Calculated properties

According to r2SCAN+U, MnSn(BO3)2 (space group R-3) has a conduction-band density-of-states effective mass of 0.63 m0, a 300 K effective density of conduction-band states NC of 1.3e+19 cm^-3, an energy of the next same-spin conduction band above the lowest conduction band of 1.37 eV, a hole eff. mass of 6.4 m0, a m*_DOS,h of 6.8 m0 and a NV (300 K) of 4.4e+20 cm^-3.
According to r2SCAN+rVV10, NaTlTiCl₆ (space group P312) has a conduction-band density-of-states effective mass of 6.8 m0, a 300 K effective density of conduction-band states NC of 4.5e+20 cm^-3, an energy separation to the next conduction band of 0.02 eV, a hole eff. mass of 0.76 m0, a m*_DOS,h of 0.73 m0 and a NV (300 K) of 1.6e+19 cm^-3.